DFT results

formula & symmetry & case & method & remark & result \\
\hline
amorphous solid Pt$_{2}$Si & - & melt-quenched & r2SCAN on PBEsol geometries & even the perfect host changes shape in PBEsol, so it may not keep this structure; a learned potential made the glass & electronic DOS N(ε$_{F}$) per atom 0.32 states/(eV atom); energy above the I4/mmm crystal 0.216 eV/atom \\
hexagonal ruthenium & P6$_{3}$/mmc & freestanding 0.43 nm (0001) film, 2 atomic layers & RPBE on rescaled r2SCAN geometries & - & g(E$_{F}$), electronic density of states per atom at the Fermi level 1.16 states/(eV atom) \\